tetragonal BaAu2S2 (101) in I4_1/amd, terminated by a half layer of Au over BaS / r²SCAN+rVV10 / surface energy per unit area: 0.73 J/m2
tetragonal Ag2MgSiS4 in I-4, point defect V_Si, in the growth limit that most favours this defect / r²SCAN with HSE06 band edges (remark: further charges may be stable) / defect formation energy ΔHD,q (q = +2, EF = EV): 1.22 eV / defect formation energy ΔHD,q (q = +1, EF = EV): 2.02 eV / defect formation energy ΔHD,q (q = 0, EF = EV): 2.96 eV / defect formation energy ΔHD,q (q = -2, EF = EV): 5.30 eV / defect formation energy ΔHD,q (q = -3, EF = EV): 7.21 eV / defect formation energy ΔHD,q (q = -4, EF = EV): 9.75 eV
orthorhombic Ba4In6O13 (100) in Iba2, terminated by a half layer of O over O / DFT-r2SCAN / surface energy per unit area: 0.96 J/m2
strontianite (SrCO3), (100) surface, terminated by CO3 over 2 Sr / DFT-r2SCAN / surface energy per unit area: 0.59 J/m2
alpha-SrCN2, point defect V_N, crystallographic site 4c, frac. coords. [0.42, 0.25, 0.32] / DFT-HSE06 / ε(+/0) − Ev: 3.76 eV / Ec − ε(+/0): 1.08 eV / ε(0/-) − Ev: 4.62 eV / Ec − ε(0/-): 0.22 eV
tetragonal YbSn (001) in P4/mmm, terminated by a half layer of Yb over Sn / DFT-r2SCAN / mean in-plane tensile surface stress: -0.7 N/m
B4 ZnO, (N_O + Na_Zn) complex / DFT-HSE06 (remark: at or just beyond a band edge in HSE06) / ε(-/2-) − Ev: 2.83 eV / Ec − ε(-/2-): -0.30 eV
orthorhombic BaIrIn2 (001) in Cmcm, terminated by In over BaIr / DFT-r2SCAN / mean in-plane tensile surface stress: 0.6 N/m
CsAgBr2 in Cmcm, (001) surface, ending in CsAgBr2 over CsAgBr2, from the bulk band edges / DFT-HSE06 / EA: 2.59 eV
Sb3Se4 in C2/m, (20-1) surface, ending in Sb over Se / r²SCAN+rVV10 / vacuum work function: 4.49 eV
Co3GaAl3 in R-3m, dilute Si solute / DFT-r2SCAN (remark: it replaces Ga; with a chemical potential of 0.0 eV for the replaced atom) / enthalpy of solution from the pure element: -0.43 eV
orthorhombic Mg2OSe (100) in Pmmn, terminated by Mg2OSe over Mg2OSe, from the bulk band edges / DFT-HSE06 / ionization potential (IP): 5.52 eV
HgCdSe2 in Cm, (010) surface, ending in HgCdSe2 over HgCdSe2 / r²SCAN+rVV10 / surface energy per unit area: 0.38 J/m2
kesterite Cu2ZnSnSe4 in I-4 / DFT-r2SCAN / total DOS at the Fermi energy calculated with SOC: 0.009 per eV per atom
Au in Im-3m, (100) surface, ending in Au over Au / DFT-r2SCAN / mean in-plane tensile surface stress: 0.5 N/m
monoclinic C12H8Eu2N4O14 in C2/c / DFT-HSE06 / calculated band gap of the monolayer: 2.51 eV